First-principles data

tetragonal barium titanium oxide [P4mm, No. 99] was studied in DFT-r2SCAN, where its lowest zone-center optical phonon frequency (negative if imaginary) equals -127.9 cm^-1, its mean high-frequency relative permittivity equals 5.456, its isotropically averaged refractive index n(λ → ∞) equals 2.336 and its n_e − n_o equals -0.151. In the lab, it shows an electronic permittivity of 5.76 (square of refractive index), a refractive index of 2.4 (perovskite) and a size of the birefringence of 0.056 (single crystal, at 546 nm, 298 K). CdAs [Pbca, No. 61] (biaxial ε_∥ = -0.8%, (001) plane) was studied in DFT-PBEsol, where its volume equals 23 Å³ per atom. Ca2LaFeO6 [R-3, No. 148] (-3.6% (0001) biaxial strain, out-of-plane dimension fixed) was studied in PET-OMat-S (machine-learned potential), where its E(ε) − E(0) equals 35.53 meV per atom and its mean in-plane stress (negative in compression) equals -12.59 GPa. Within DFT (LDA), CoNi2Al3 [P4/mmm, No. 123] (remark: doubtful) is found to have a volume of 11 Å³ per atom. Within DFT-PBE, SnSi5C6 [P3m1, No. 156] (-2.4% (0001) biaxial strain, out-of-plane dimension fixed) is found to have a computed smallest direct gap of 2.127 eV. BaAlSiH [P3m1] (-2.4% biaxial strain in the (0001) plane) was studied in PET-MAD-S 1.6 (machine-learned potential), where its E(ε) − E(0) equals 10.13 meV per atom and its mean in-plane stress (negative in compression) equals -3.321 GPa. Within r2SCAN+D3(BJ)-ATM, InAl2P2Sb [P3m1, No. 156] (keeping the InAl2P2As lattice) (remark: without LO-TO splitting) is found to have a highest Γ-point phonon frequency of 478 cm^-1. tetragonal tungstic oxide [P4/nmm, No. 129] was studied in DFT-PBE, where its mass density equals 6.756 g/cm³, its mean nearest-neighbour distance equals 1.829 Å, its cell length a equals 5.339 Å, its c equals 3.999 Å and its minimum W–neighbor distance d_min equals 1.751 Å. Measurements on it find a = 5.25, c = 3.915 Å (tetragonal, above 700 °C). Measurements on WO3 (P21/c) find a density of 7.27 g/cm³. InN (indium(III) nitride) (biaxial ε_∥ = +1%, (11-20) plane) was studied in DFT-PBEsol, where its cell length a equals 3.558 Å, its c equals 5.774 Å, its mass density equals 6.825 g/cm³, its mean nearest-neighbour distance equals 2.164 Å, its minimum first-shell distance around N equals 2.164 Å and its longest N–neighbour distance in the first coordination sphere equals 2.176 Å. In experiments on unstrained InN (hexagonal, P63mc), a = 3.533, c = 5.693 Å. In experiments on unstrained InN (wurtzite, P63mc), the density is 6.88 g/cm³ (300 K). Within DFT-PBEsol, AgCu2Al [F-43m, No. 216] is found to have a DOS within ~0.2 eV of E_F of 0.265 states/eV per atom, a mean Fermi speed of 12.35 10⁵ m/s, a C11 of 137.8 GPa, a C12 of 138.8 GPa and a C44 of 80.83 GPa. HfZr3CN3 [Amm2, No. 38] (-3.6% axial strain in the [001] direction) was studied in DFT-PBEsol, where its longest N–neighbour distance in the first coordination sphere equals 2.327 Å and its average lateral strain equals 0.589 %. Hf2Ti3N5 [R-3m] (+2% biaxial strain in the (0001) plane) was studied in SCAN, where its DOS within ~0.2 eV of E_F equals 0.388 states/eV per atom. ordered Sc0.5In0.5N [Cm, No. 8] was studied in GW (G₀W₀@PBEsol), where its computed smallest direct gap equals 2.201 eV. Au3Bi2 [P-3m1, No. 164] was studied in DFT-PBEsol, where its DOS within ~0.2 eV of E_F equals 0.475 states/eV per atom. Within DFT-PBEsol, ordered Sc0.75Al0.25N [P-43m, No. 215] (+0.75% axial strain in the [110] direction) is found to have an electron effective mass of 0.48 m_e. Pd (palladium) was studied in DFT-PBE, where its DOS within ~0.2 eV of E_F equals 2.249 states/eV per atom, its mean Fermi speed equals 2.749 10⁵ m/s, its VRH shear modulus G equals 43.88 GPa, its Hill-averaged Young's modulus equals 121.1 GPa, its C11 equals 200.8 GPa and its C12 equals 151.9 GPa. When it is measured, the shear modulus is 43.6 GPa (fcc, 298 K, annealed), the Young's modulus is 121 GPa (fcc, 293 K, dynamic), the C11 is 222.13 GPa (single crystal, 293 K, ultrasonic) and the C12 is 171 GPa (fcc, single crystal). A sheet of HfSeTe was studied in optB88-vdW (remark: doubtful), where its ionisation energy equals 4.4 eV. Within DFT-HSE06, an atomically thin sheet of ordered As2Se1.5S1.5 (remark: doubtful) is found to have an ionisation energy of 6.2 eV. Within PBE+U, Fe6Cd4SbO12 [Fmm2] is found to have an enthalpy of formation of -1.4 eV/atom. Ba2NbPbO6 [P4/mmm, No. 123] was studied in vdW-DF-C09, where its enthalpy of formation equals -2.7 eV/atom. HfCo2 [Fd-3m] (at 3 GPa) was studied in PET-OMAD-S (machine-learned potential) (remark: without LO-TO splitting), where its highest Γ-point phonon frequency equals 335 cm^-1. Within MS2, H12CuSnN2O6 [P-1, No. 2] (biaxial ε_∥ = -1.5%, (100) plane) is found to have a reciprocal of the direction-averaged inverse hole effective mass of 2.475 m_e and a maximum site-projected spin moment of 0.690 μ_B. Within B3LYP, LiF [Fm-3m] is found to have a computed smallest direct gap of 12.07 eV. In the lab, it shows a band gap of 13.6 eV (NaCl structure). Within DFT-r2SCAN, CaMg2Pb [P4/mmm, No. 123] (keeping the SrMg2Pb lattice) is found to have a mean nearest-neighbour distance of 3.326 Å and an avg. NN distance at the Ca site (14 neighbors) of 3.736 Å.